Calculated properties

r2SCAN+rVV10 predicts that Hf0.5Zr0.5O2:(La,W) in the polar Pca2₁ phase, on 6.25% and 3.12% of cation sites respectively (fully relaxed, single Zr15Hf14La2WO64 SQS) has a mean atomic charge of La from Bader analysis of 2.15 e, a mean atomic charge of Hf from Bader analysis of 2.73 e, a mean atomic charge of Zr from Bader analysis of 2.69 e, a mean atomic charge of W from Bader analysis of 3.13 e and a mean atomic charge of O from Bader analysis of -1.34 e.